Simulation summary

crystal, space group, case, functional, result
La2CoHfO6, P21/c, -, r2SCAN+U, calculated smallest valence-to-conduction band separation at the same k-point 3.52 eV
NaCu4Cd2Ga5, P4/mbm, (201) face, r2SCAN, vacuum work function 3.8 eV
MgIrO4, P21/c, -, r2SCAN, formation energy per atom -1.5 eV per atom
Fe12CN2, C2/c, -, r2SCAN, net spin moment 2.0 μB/atom